Computed values

- α-cristobalite SiO₂(101) surface with 4.9 single silanol groups per nm², band of the Si-O stretch of O bonded to Hf and Si (mixed with the Hf-O stretch of O bonded to Hf and Si; one mode per cell) at the reacting site before the step O-Hf(OMe)3* + H2S → O-Hf(OMe)2(SH)* + MeOH (earlier: Hf(OMe)4 monomer binds at O-H and loses OMe as MeOH), cell area 1.6 nm²: GGA-PBEsol avg. bond length (stretching bonds) 1.614 Å